Relaxed structures from a DFT study of a vacancy of Si next to interstitial H in SiC (P63mc)

They can include metastable forms and reference structures, such as a clean host or a free molecule. Learned potentials proposed many of the starting structures, and made any amorphous part.

A periodic cell (C80HSi79, charge -3), relaxed in HSE06:
160
Lattice="-6.1558 10.6622 0 7.6948 -2.6655 -10.0772 -12.3116 -5.3311 0" pbc="T T T"
C -6.154 -5.326 -8.185
C -3.079 -5.334 -8.191
C -7.691 -2.662 -8.186
C -4.616 -2.664 -8.188
C -1.539 -2.666 -8.189
C 1.54 -2.663 -8.191
C 4.619 -2.666 -8.189
C -6.152 0 -8.185
C -3.071 -0.002 -8.185
C 0.002 0 -8.189
C 3.081 0.004 -8.188
C -10.771 2.663 -8.192
C -7.695 2.662 -8.19
C -4.618 2.663 -8.186
C -1.54 2.666 -8.19
C 1.537 2.668 -8.19
C -6.159 5.334 -8.186
C -3.085 5.329 -8.186
C -0.003 5.33 -8.191
C -9.233 -0.009 -8.019
Si -4.617 -6.237 -7.566
Si -3.082 -3.559 -7.562
Si 0.001 -3.555 -7.557
Si -6.162 -3.548 -7.557
Si -7.731 -0.86 -7.567
Si -4.626 -0.882 -7.562
Si -1.537 -0.889 -7.555
Si 1.544 -0.886 -7.558
Si 4.621 -0.889 -7.56
Si -9.234 1.725 -7.582
Si -6.169 1.769 -7.565
Si -3.079 1.778 -7.56
Si 0.008 1.786 -7.561
Si 3.079 1.793 -7.563
Si -7.699 4.425 -7.567
Si -4.621 4.439 -7.56
Si -1.528 4.45 -7.565
Si 1.577 4.471 -7.57
Si -3.074 7.108 -7.561
Si 0.015 7.1 -7.568
C -7.695 -6.221 -5.666
C -6.154 -3.558 -5.659
C -3.08 -3.557 -5.669
C -9.233 -3.548 -5.666
C -4.608 -0.89 -5.659
C -1.535 -0.892 -5.663
C 1.541 -0.889 -5.669
C -12.307 1.773 -5.667
C -6.157 1.775 -5.658
C -3.078 1.774 -5.661
C -0.003 1.774 -5.668
C -10.776 4.444 -5.663
C -7.696 4.445 -5.666
C -4.62 4.44 -5.664
C -1.544 4.44 -5.666
C -6.153 7.109 -5.667
C -3.078 7.107 -5.669
C -10.8 -0.904 -5.644
C -7.665 -0.904 -5.641
C -9.233 1.804 -5.648
Si -9.233 -0.001 -5.089
Si -9.235 -5.325 -5.036
Si -6.158 -5.335 -5.035
Si -7.691 -2.662 -5.031
Si -4.617 -2.667 -5.037
Si -1.539 -2.672 -5.036
Si -6.154 -0.007 -5.034
Si -3.072 -0.004 -5.033
Si 0.005 0.001 -5.035
Si -13.845 2.659 -5.038
Si -10.767 2.664 -5.036
Si -7.702 2.666 -5.038
Si -4.62 2.663 -5.039
Si -1.536 2.666 -5.038
Si 1.534 2.67 -5.033
Si -9.237 5.328 -5.041
Si -6.16 5.331 -5.041
Si -3.077 5.331 -5.041
Si 0.001 5.325 -5.035
Si -4.614 7.999 -5.02
C -9.239 -5.327 -3.167
C -9.232 -0.001 -3.164
C 0.007 0.004 -3.167
C -13.848 2.656 -3.168
C -9.237 5.328 -3.15
C -6.157 5.327 -3.16
C -3.077 5.329 -3.161
C -7.699 7.985 -3.168
C -4.617 8.001 -3.151
C -10.773 -2.669 -3.144
C -7.696 -2.672 -3.141
C -4.618 -2.667 -3.148
C -12.315 0.001 -3.144
C -6.148 0.003 -3.141
C -3.071 -0.004 -3.144
C -10.777 2.667 -3.144
C -7.689 2.667 -3.145
C -4.612 2.665 -3.148
C -1.537 2.664 -3.15
C -12.319 5.326 -3.144
Si -10.771 -4.455 -2.514
Si -7.71 -4.454 -2.5
Si -12.309 -1.777 -2.516
Si -9.235 -1.776 -2.523
Si -6.159 -1.779 -2.515
Si -3.066 -1.786 -2.503
Si -13.855 0.896 -2.516
Si -10.77 0.887 -2.524
Si -7.697 0.886 -2.525
Si -4.608 0.888 -2.512
Si -1.522 0.88 -2.502
Si -12.325 3.545 -2.501
Si -15.381 3.558 -2.468
Si -9.235 3.551 -2.518
Si -6.153 3.557 -2.516
Si -3.072 3.56 -2.516
Si -10.779 6.215 -2.515
Si -7.692 6.223 -2.519
Si -4.617 6.232 -2.522
Si -6.164 8.889 -2.468
C -15.228 3.637 -0.696
C -4.619 6.142 -0.657
C -6.317 8.967 -0.698
C -10.772 -4.445 -0.626
C -12.31 -1.772 -0.621
C -9.239 -1.774 -0.624
C -6.167 -1.765 -0.621
C -13.846 0.894 -0.624
C -10.766 0.889 -0.624
C -7.696 0.888 -0.625
C -4.612 0.896 -0.62
C -1.542 0.921 -0.614
C -12.273 3.543 -0.612
C -6.155 3.549 -0.622
C -9.219 3.554 -0.622
C -3.073 3.564 -0.623
C -10.778 6.218 -0.621
C -7.7 6.221 -0.628
C -13.846 6.25 -0.611
C -9.274 8.876 -0.614
H -4.625 7.181 -0.284
Si -10.776 -2.683 -0.008
Si -7.698 -2.66 -0.002
Si -15.391 0.016 0
Si -12.317 0.008 -0.005
Si -9.235 -0.003 -0.003
Si -6.151 0.006 -0.004
Si -3.064 -0.004 -0.007
Si -13.883 2.698 -0.017
Si -10.758 2.668 -0.001
Si -7.687 2.666 -0.003
Si -4.609 2.675 -0.002
Si -1.543 2.673 -0.001
Si -15.392 5.276 -0.021
Si -12.324 5.324 -0.006
Si -9.229 5.339 -0.005
Si -6.156 5.341 -0.002
Si -10.788 7.998 -0.001
Si -7.662 8.028 -0.02
Si -6.153 10.607 -0.022

A periodic cell (C80HSi79, charge -2, net moment 1 μB), relaxed in HSE06:
160
Lattice="-6.1558 10.6622 0 7.6948 -2.6655 -10.0772 -12.3116 -5.3311 0" pbc="T T T"
Si -7.678 -2.649 -10.065
Si 1.532 2.674 -10.06
Si -0.004 5.336 -10.073
C -6.151 -5.332 -8.186
C -3.077 -5.334 -8.19
C -7.69 -2.665 -8.182
C -4.616 -2.666 -8.188
C -1.539 -2.667 -8.189
C 1.539 -2.664 -8.191
C 4.618 -2.666 -8.189
C -6.157 -0.001 -8.189
C -3.075 -0.003 -8.185
C -0.001 -0.002 -8.187
C 3.08 0.003 -8.188
C -10.77 2.663 -8.19
C -7.696 2.66 -8.19
C -4.618 2.664 -8.187
C -1.54 2.664 -8.188
C 1.534 2.664 -8.18
C -6.157 5.333 -8.187
C -3.08 5.33 -8.189
C -0.003 5.328 -8.187
C -9.244 -0.014 -8.049
Si -4.614 -6.231 -7.558
Si -6.16 -3.55 -7.557
Si -3.081 -3.558 -7.561
Si 0 -3.555 -7.558
Si -7.735 -0.863 -7.575
Si -4.63 -0.883 -7.564
Si -1.54 -0.889 -7.557
Si 1.542 -0.886 -7.558
Si 4.62 -0.887 -7.558
Si -9.23 1.722 -7.577
Si -6.168 1.768 -7.565
Si -3.081 1.776 -7.56
Si 0.004 1.78 -7.556
Si 3.08 1.789 -7.56
Si -7.697 4.425 -7.566
Si -4.62 4.439 -7.561
Si -1.532 4.445 -7.56
Si 1.576 4.462 -7.561
Si -3.076 7.109 -7.56
Si 0.011 7.102 -7.562
C -7.695 -6.221 -5.665
C -6.154 -3.559 -5.66
C -3.08 -3.556 -5.666
C -9.234 -3.549 -5.665
C -4.613 -0.89 -5.662
C -1.539 -0.89 -5.663
C 1.539 -0.888 -5.666
C -12.308 1.773 -5.666
C -9.234 1.798 -5.651
C -6.157 1.776 -5.66
C -3.079 1.777 -5.662
C -0.004 1.774 -5.663
C -10.775 4.443 -5.661
C -7.696 4.444 -5.667
C -4.619 4.443 -5.665
C -1.543 4.441 -5.666
C -6.155 7.111 -5.666
C -3.079 7.109 -5.668
C -10.798 -0.904 -5.642
C -7.673 -0.901 -5.648
Si -9.234 -0.002 -5.078
Si -9.234 -5.324 -5.037
Si -6.158 -5.334 -5.035
Si -7.692 -2.66 -5.035
Si -4.619 -2.667 -5.041
Si -1.542 -2.668 -5.042
Si -6.158 -0.005 -5.038
Si -3.079 -0.001 -5.04
Si 0.001 0.001 -5.04
Si -13.845 2.661 -5.038
Si -10.766 2.663 -5.036
Si -7.701 2.665 -5.039
Si -4.622 2.665 -5.039
Si -1.539 2.667 -5.039
Si 1.535 2.668 -5.033
Si -9.235 5.327 -5.041
Si -6.161 5.331 -5.045
Si -3.076 5.332 -5.044
Si 0.001 5.325 -5.033
Si -4.615 7.999 -5.03
C -9.24 -5.327 -3.166
C -9.233 -0.001 -3.16
C -0.003 0.004 -3.161
C -13.847 2.657 -3.167
C -1.538 2.668 -3.151
C -6.161 5.333 -3.163
C -3.072 5.333 -3.164
C -7.701 7.997 -3.16
C -10.773 -2.671 -3.144
C -7.695 -2.67 -3.144
C -4.62 -2.667 -3.15
C -12.314 0.001 -3.143
C -6.151 0.004 -3.144
C -3.078 0.002 -3.149
C -10.775 2.667 -3.145
C -7.69 2.668 -3.146
C -4.615 2.671 -3.147
C -12.317 5.327 -3.145
C -9.236 5.331 -3.149
C -4.616 8.003 -3.148
Si -10.769 -4.45 -2.516
Si -7.707 -4.45 -2.504
Si -12.308 -1.775 -2.517
Si -9.233 -1.776 -2.522
Si -6.16 -1.776 -2.518
Si -3.08 -1.778 -2.518
Si -13.852 0.896 -2.516
Si -10.769 0.887 -2.522
Si -7.698 0.887 -2.524
Si -4.616 0.894 -2.516
Si -1.535 0.891 -2.518
Si -12.322 3.547 -2.504
Si -15.373 3.56 -2.472
Si -9.234 3.551 -2.518
Si -6.155 3.562 -2.514
Si -3.075 3.564 -2.515
Si -10.779 6.216 -2.517
Si -7.694 6.222 -2.52
Si -4.613 6.227 -2.529
Si -6.156 8.887 -2.523
C -15.254 3.623 -0.693
C -4.615 6.015 -0.698
C -6.235 8.925 -0.659
C -10.77 -4.446 -0.625
C -12.305 -1.777 -0.622
C -9.233 -1.775 -0.624
C -6.154 -1.766 -0.623
C -13.84 0.892 -0.625
C -10.766 0.887 -0.624
C -7.695 0.886 -0.625
C -4.614 0.897 -0.621
C -1.54 0.896 -0.625
C -12.281 3.544 -0.614
C -6.161 3.548 -0.619
C -9.222 3.553 -0.622
C -3.063 3.552 -0.62
C -13.845 6.246 -0.614
C -10.774 6.22 -0.622
C -7.699 6.223 -0.624
C -9.246 8.886 -0.624
H -5.329 8.44 -0.266
Si -12.309 -5.331 -0.001
Si -13.844 -2.666 0
Si -10.768 -2.677 -0.004
Si -7.691 -2.662 -0.001
Si -12.312 0.005 -0.004
Si -9.234 -0.003 -0.003
Si -6.152 0.006 -0.003
Si -3.074 0.003 -0.001
Si -13.888 2.692 -0.016
Si -10.764 2.667 0
Si -7.692 2.662 0
Si -4.61 2.677 0
Si -15.385 5.277 -0.017
Si -12.322 5.324 -0.005
Si -9.234 5.332 -0.001
Si -10.777 7.998 -0.002

A periodic cell (C80HSi79, charge -1, net moment 2 μB), relaxed in HSE06:
160
Lattice="-6.1558 10.6622 0 7.6948 -2.6655 -10.0772 -12.3116 -5.3311 0" pbc="T T T"
Si -4.617 -7.987 -10.071
Si -6.148 -5.337 -10.072
Si -3.086 -5.336 -10.073
Si -0.006 -5.329 -10.074
Si -4.618 -2.673 -10.074
Si -1.54 -2.672 -10.074
Si -6.158 -0.001 -10.076
Si -3.079 -0.003 -10.076
Si -7.702 2.669 -10.074
Si -4.62 2.667 -10.076
Si -1.538 2.666 -10.076
Si 4.619 2.66 -10.076
Si 0.006 5.337 -10.075
Si 3.074 5.336 -10.076
C -2.954 -5.26 -8.25
C -6.275 -5.264 -8.249
C -7.694 -2.659 -8.187
C -4.617 -2.662 -8.187
C -1.537 -2.656 -8.185
C 1.537 -2.667 -8.189
C 4.612 -2.668 -8.189
C -9.227 -0.002 -8.187
C -6.155 0.001 -8.187
C -3.08 0 -8.187
C -0.002 0.003 -8.188
C 3.068 -0.004 -8.187
C -10.774 2.531 -8.249
C -7.691 2.664 -8.187
C -4.616 2.665 -8.187
C -1.54 2.663 -8.188
C 1.541 2.667 -8.188
C -6.146 5.328 -8.185
C -3.075 5.33 -8.188
C -0.006 5.326 -8.186
Si -6.144 -3.571 -7.56
Si -3.089 -3.567 -7.559
Si -0.004 -3.557 -7.56
Si -7.695 -0.889 -7.56
Si -4.619 -0.892 -7.559
Si -1.539 -0.886 -7.559
Si 1.537 -0.889 -7.56
Si 4.635 -0.891 -7.561
Si -9.243 1.797 -7.56
Si -6.159 1.778 -7.559
Si -3.079 1.775 -7.559
Si 0.003 1.779 -7.56
Si 3.084 1.775 -7.562
Si -7.711 4.44 -7.559
Si -4.614 4.443 -7.559
Si -1.538 4.441 -7.559
Si 1.541 4.449 -7.562
Si -3.076 7.11 -7.561
Si 0.007 7.126 -7.561
H -10.774 4.442 -6.646
C -7.695 -6.22 -5.661
C -9.233 -3.554 -5.665
C -6.155 -3.555 -5.661
C -3.079 -3.554 -5.661
C -10.772 -0.887 -5.665
C -7.694 -0.888 -5.663
C -4.618 -0.889 -5.662
C -1.539 -0.887 -5.664
C 1.538 -0.889 -5.665
C -12.312 1.778 -5.661
C -9.234 1.779 -5.661
C -6.157 1.777 -5.663
C -3.078 1.777 -5.664
C 0.001 1.778 -5.666
C -7.694 4.443 -5.66
C -4.615 4.443 -5.663
C -1.539 4.442 -5.664
C -6.156 7.108 -5.664
C -3.077 7.109 -5.665
C -10.772 4.443 -5.551
Si -6.161 -5.328 -5.026
Si -7.691 -2.667 -5.044
Si -4.617 -2.669 -5.04
Si -1.542 -2.667 -5.044
Si -9.233 0.004 -5.044
Si -6.157 0 -5.04
Si -3.079 -0.001 -5.041
Si 0 0.001 -5.042
Si 3.08 -0.001 -5.043
Si -13.848 2.668 -5.041
Si -10.773 2.661 -5.026
Si -7.698 2.667 -5.04
Si -4.618 2.665 -5.042
Si -1.538 2.666 -5.042
Si 1.541 2.667 -5.043
Si -9.229 5.334 -5.025
Si -6.157 5.33 -5.042
Si -3.077 5.333 -5.042
Si 0.001 5.334 -5.043
Si -4.616 7.996 -5.043
C -9.234 -5.331 -3.153
C -10.772 -2.665 -3.156
C -7.694 -2.666 -3.154
C -12.311 0 -3.153
C -9.234 0.002 -3.154
C -3.079 0 -3.153
C 0 0 -3.156
C -4.619 2.665 -3.155
C -1.54 2.665 -3.156
C -3.077 5.333 -3.155
C -7.695 7.996 -3.154
C -4.615 7.996 -3.155
C -4.617 -2.665 -3.148
C -6.156 0 -3.15
C -13.851 2.666 -3.149
C -10.773 2.658 -3.135
C -7.695 2.666 -3.148
C -12.319 5.335 -3.135
C -9.227 5.335 -3.135
C -6.154 5.332 -3.15
Si -10.773 -4.442 -2.52
Si -7.698 -4.441 -2.513
Si -12.312 -1.777 -2.52
Si -9.231 -1.775 -2.525
Si -6.157 -1.778 -2.519
Si -3.077 -1.777 -2.519
Si -13.849 0.888 -2.519
Si -10.773 0.885 -2.513
Si -7.696 0.889 -2.519
Si -4.617 0.889 -2.519
Si -1.539 0.889 -2.52
Si -15.39 3.555 -2.519
Si -12.312 3.554 -2.514
Si -9.234 3.554 -2.515
Si -6.156 3.555 -2.519
Si -3.08 3.556 -2.524
Si -10.773 6.22 -2.515
Si -7.692 6.222 -2.513
Si -4.615 6.221 -2.519
Si -6.155 8.883 -2.524
C -10.773 -4.443 -0.634
C -12.312 -1.777 -0.634
C -9.229 -1.775 -0.641
C -6.156 -1.778 -0.624
C -13.849 0.888 -0.624
C -10.773 0.885 -0.62
C -7.695 0.889 -0.624
C -4.617 0.888 -0.625
C -1.54 0.888 -0.635
C -15.389 3.556 -0.624
C -12.313 3.554 -0.62
C -9.234 3.553 -0.62
C -6.156 3.555 -0.624
C -3.082 3.556 -0.642
C -13.854 6.221 -0.62
C -10.773 6.22 -0.62
C -7.692 6.221 -0.62
C -4.614 6.221 -0.625
C -9.233 8.886 -0.624
C -6.155 8.881 -0.642
Si -6.155 0 0
Si -3.072 0.003 0.001
Si -7.694 2.666 0.001
Si -4.611 2.667 0.001
Si -6.153 5.333 0.001
Si -10.771 7.998 0.001

A periodic cell (C80HSi79, net moment 1 μB), relaxed in HSE06:
160
Lattice="-6.1558 10.6622 0 7.6948 -2.6655 -10.0772 -12.3116 -5.3311 0" pbc="T T T"
C -6.337 -5.236 -8.266
C -2.894 -5.235 -8.266
C -10.773 2.476 -8.267
C -7.7 -2.658 -8.189
C -4.616 -2.665 -8.186
C -1.532 -2.655 -8.188
C 1.538 -2.666 -8.189
C 4.61 -2.668 -8.189
C -9.229 -0.005 -8.189
C -6.154 -0.001 -8.188
C -3.079 -0.001 -8.188
C -0.003 0.004 -8.19
C 3.06 0 -8.189
C -7.687 2.663 -8.187
C -4.614 2.664 -8.188
C -1.54 2.663 -8.189
C 1.539 2.668 -8.189
C -6.137 5.33 -8.188
C -3.073 5.33 -8.189
C -0.004 5.323 -8.189
Si 0.001 -3.555 -7.557
Si -7.693 -0.887 -7.556
Si -4.616 -0.888 -7.556
Si -1.539 -0.882 -7.557
Si 1.529 -0.889 -7.558
Si -6.15 1.774 -7.557
Si -3.077 1.775 -7.558
Si 0.001 1.779 -7.559
Si 3.077 1.777 -7.559
Si -4.607 4.441 -7.557
Si -1.54 4.438 -7.558
Si 1.54 4.445 -7.558
Si -3.081 7.106 -7.558
Si -6.151 -3.541 -7.547
Si -3.08 -3.539 -7.547
Si 4.597 -0.901 -7.549
Si -9.215 1.779 -7.548
Si -7.674 4.43 -7.548
Si -0.019 7.107 -7.548
H -10.772 4.447 -6.677
C -7.697 -6.221 -5.659
C -9.233 -3.554 -5.664
C -6.155 -3.553 -5.659
C -3.078 -3.552 -5.659
C -10.772 -0.887 -5.664
C -7.694 -0.888 -5.662
C -4.617 -0.889 -5.662
C -1.539 -0.887 -5.664
C 1.537 -0.889 -5.664
C -12.313 1.778 -5.659
C -9.231 1.779 -5.66
C -6.155 1.776 -5.662
C -3.078 1.776 -5.664
C 0.001 1.778 -5.665
C -7.691 4.441 -5.658
C -4.614 4.442 -5.663
C -1.538 4.442 -5.664
C -6.155 7.108 -5.663
C -3.078 7.108 -5.664
C -10.772 4.445 -5.579
Si -6.164 -5.327 -5.028
Si -7.694 -2.665 -5.041
Si -4.616 -2.666 -5.035
Si -1.538 -2.665 -5.041
Si -9.233 0.001 -5.041
Si -6.155 0 -5.038
Si -3.078 0 -5.04
Si 0 0.001 -5.042
Si 3.076 0 -5.041
Si -10.773 2.659 -5.029
Si -7.693 2.666 -5.035
Si -4.616 2.665 -5.041
Si -1.539 2.665 -5.042
Si 1.54 2.667 -5.043
Si -9.225 5.335 -5.028
Si -6.152 5.331 -5.039
Si -3.076 5.332 -5.041
Si 0 5.331 -5.04
Si -4.616 7.996 -5.041
Si -1.54 7.997 -5.035
C -9.233 -5.331 -3.152
C -10.771 -2.665 -3.155
C -7.693 -2.666 -3.153
C -12.311 0 -3.151
C -9.233 0.002 -3.153
C -3.079 -0.001 -3.152
C 0 0 -3.155
C -4.619 2.665 -3.154
C -1.54 2.666 -3.155
C -3.077 5.333 -3.153
C -7.695 7.996 -3.153
C -4.614 7.996 -3.154
C -4.616 -2.666 -3.147
C -6.156 0 -3.149
C -13.851 2.665 -3.147
C -10.773 2.661 -3.141
C -7.694 2.666 -3.148
C -12.316 5.333 -3.141
C -9.229 5.333 -3.141
C -6.154 5.332 -3.149
Si -10.771 -4.443 -2.527
Si -7.696 -4.441 -2.515
Si -12.311 -1.777 -2.526
Si -9.229 -1.775 -2.528
Si -6.155 -1.777 -2.519
Si -3.077 -1.777 -2.519
Si -13.85 0.888 -2.519
Si -10.772 0.886 -2.515
Si -7.694 0.889 -2.519
Si -4.617 0.889 -2.52
Si -1.541 0.888 -2.528
Si -15.389 3.554 -2.519
Si -12.312 3.554 -2.516
Si -9.233 3.554 -2.516
Si -6.155 3.555 -2.519
Si -3.082 3.556 -2.529
Si -10.772 6.219 -2.516
Si -7.692 6.221 -2.515
Si -4.615 6.22 -2.52
Si -6.155 8.882 -2.529
C -10.77 -4.444 -0.634
C -12.311 -1.778 -0.631
C -9.224 -1.773 -0.639
C -6.154 -1.777 -0.624
C -13.849 0.887 -0.623
C -10.773 0.885 -0.621
C -7.694 0.889 -0.624
C -4.617 0.889 -0.625
C -1.541 0.887 -0.635
C -15.389 3.555 -0.624
C -12.312 3.553 -0.622
C -9.235 3.553 -0.622
C -6.157 3.555 -0.625
C -3.087 3.558 -0.64
C -13.852 6.22 -0.621
C -10.772 6.22 -0.622
C -7.694 6.22 -0.622
C -4.616 6.221 -0.625
C -9.232 8.886 -0.624
C -6.155 8.877 -0.64
Si -10.773 -2.669 -0.025
Si -7.693 -2.665 0
Si -12.311 -0.004 0.001
Si -9.232 -0.001 0
Si -6.156 0 -0.001
Si -3.077 0 -0.002
Si 0 0.005 -0.029
Si -13.85 2.665 0
Si -10.773 2.664 0
Si -7.695 2.666 -0.001
Si -4.618 2.666 -0.002
Si -1.539 2.662 -0.026
Si -15.39 5.332 0
Si -12.311 5.331 0
Si -9.233 5.331 0
Si -6.154 5.332 -0.001
Si -3.078 5.33 -0.002
Si -10.771 7.997 -0.001
Si -7.693 7.998 -0.001
Si -4.617 7.998 -0.002

A periodic cell (C80HSi79, charge -2, net moment 1 μB), relaxed in HSE06:
160
Lattice="-6.1558 10.6622 0 7.6948 -2.6655 -10.0772 -12.3116 -5.3311 0" pbc="T T T"
Si -0.006 -5.324 -10.071
Si -4.617 -2.684 -10.066
Si -1.539 -2.676 -10.07
Si 4.624 -2.658 -10.074
Si -6.157 -0.004 -10.076
Si 3.084 0.007 -10.072
Si -7.701 2.673 -10.072
Si 4.619 2.657 -10.072
Si -6.154 -5.333 -10.013
Si -3.079 -5.332 -10.012
C -10.774 2.474 -8.261
C -6.264 -5.294 -8.221
C -2.968 -5.293 -8.22
C -7.697 -2.651 -8.186
C -4.617 -2.677 -8.187
C 1.536 -2.664 -8.191
C 4.606 -2.662 -8.19
C -1.534 -2.648 -8.184
C -9.225 0.002 -8.187
C -6.152 -0.001 -8.188
C -3.083 -0.003 -8.188
C -0.01 0.008 -8.189
C 3.045 -0.004 -8.186
C -7.682 2.668 -8.188
C -4.611 2.665 -8.189
C -1.541 2.663 -8.189
C 1.539 2.672 -8.19
C -6.122 5.325 -8.185
C -3.067 5.332 -8.189
C -0.006 5.324 -8.188
Si -6.153 -3.619 -7.581
Si -3.079 -3.617 -7.581
Si -0.006 -3.559 -7.568
Si -7.693 -0.893 -7.564
Si -4.619 -0.91 -7.564
Si -1.541 -0.89 -7.563
Si 1.529 -0.884 -7.564
Si 4.645 -0.86 -7.579
Si -9.221 1.795 -7.557
Si -6.156 1.779 -7.563
Si -3.079 1.771 -7.561
Si 0.002 1.781 -7.562
Si 3.085 1.774 -7.567
Si -4.607 4.446 -7.563
Si -1.537 4.441 -7.561
Si -7.722 4.471 -7.579
Si 1.543 4.452 -7.563
Si -3.077 7.115 -7.565
Si -0.013 7.123 -7.557
H -10.773 4.475 -6.661
C -7.703 -6.218 -5.665
C -9.235 -3.552 -5.667
C -6.157 -3.557 -5.667
C -3.076 -3.556 -5.667
C -10.771 -0.885 -5.665
C -7.694 -0.887 -5.665
C -4.617 -0.891 -5.665
C -1.54 -0.886 -5.664
C 1.533 -0.887 -5.665
C -12.315 1.778 -5.661
C -9.23 1.78 -5.662
C -6.154 1.776 -5.666
C -3.077 1.776 -5.665
C 0.001 1.78 -5.666
C -7.686 4.444 -5.664
C -4.611 4.442 -5.664
C -1.538 4.442 -5.665
C -6.155 7.109 -5.666
C -3.079 7.11 -5.667
C -10.773 4.438 -5.56
Si -4.617 -2.678 -5.054
Si -1.546 -2.67 -5.051
Si -6.161 -5.332 -5.042
Si -10.769 -2.663 -5.04
Si -7.687 -2.67 -5.049
Si -12.311 0.003 -5.04
Si -9.23 0.005 -5.044
Si -6.155 -0.002 -5.044
Si -3.08 -0.003 -5.043
Si -0.002 0.002 -5.04
Si 3.08 -0.001 -5.046
Si -10.772 2.665 -5.032
Si -7.694 2.675 -5.046
Si -4.617 2.666 -5.044
Si -1.538 2.667 -5.038
Si -9.229 5.33 -5.043
Si -6.157 5.33 -5.047
Si -3.076 5.335 -5.043
Si -4.619 7.998 -5.046
Si -1.54 8.006 -5.045
C -9.236 -5.328 -3.153
C -10.772 -2.662 -3.155
C -7.693 -2.666 -3.158
C -4.616 -2.666 -3.154
C -12.311 -0.002 -3.15
C -9.233 0.003 -3.156
C -6.156 0.001 -3.153
C -3.079 0.001 -3.154
C -0.001 0.004 -3.153
C -13.851 2.666 -3.151
C -7.694 2.667 -3.152
C -4.619 2.666 -3.157
C -1.54 2.668 -3.154
C -6.152 5.334 -3.152
C -3.076 5.335 -3.157
C -7.694 7.998 -3.157
C -4.615 7.999 -3.157
C -10.773 2.657 -3.139
C -12.318 5.335 -3.141
C -9.226 5.335 -3.142
Si -10.771 -4.436 -2.513
Si -7.696 -4.44 -2.516
Si -12.311 -1.78 -2.501
Si -9.229 -1.774 -2.519
Si -6.156 -1.779 -2.522
Si -3.078 -1.777 -2.523
Si -13.848 0.888 -2.516
Si -10.773 0.884 -2.511
Si -7.696 0.89 -2.52
Si -4.617 0.89 -2.519
Si -1.541 0.894 -2.513
Si -15.389 3.558 -2.52
Si -12.312 3.556 -2.518
Si -9.234 3.556 -2.52
Si -6.155 3.556 -2.52
Si -3.08 3.558 -2.518
Si -10.773 6.219 -2.522
Si -7.693 6.222 -2.518
Si -4.614 6.222 -2.52
Si -6.156 8.886 -2.527
C -10.77 -4.438 -0.629
C -12.311 -1.783 -0.62
C -9.227 -1.774 -0.645
C -6.152 -1.776 -0.627
C -13.849 0.887 -0.624
C -10.773 0.884 -0.62
C -7.694 0.891 -0.626
C -4.616 0.891 -0.626
C -1.542 0.892 -0.63
C -15.388 3.556 -0.625
C -12.312 3.554 -0.622
C -9.236 3.554 -0.623
C -6.158 3.557 -0.627
C -3.084 3.558 -0.646
C -13.852 6.223 -0.622
C -10.772 6.221 -0.624
C -7.693 6.223 -0.623
C -4.615 6.224 -0.626
C -9.232 8.887 -0.628
C -6.155 8.883 -0.642
Si -12.312 -5.313 -0.008
Si -6.155 0.002 -0.001
Si -16.929 2.671 0
Si -10.775 2.659 0.001
Si -7.695 2.667 0
Si -12.315 5.333 -0.001
Si -9.233 5.332 -0.002
Si -6.153 5.335 -0.001
Si -10.77 8 -0.001
Si -7.69 8.003 0
